Within LDA, CB4Cl6O (R3m) (remark: doubtful: the result may have an error that comes from the set-up or the analysis) is found to have a hole mass (harmonic mean over directions) of 4.612 m_e.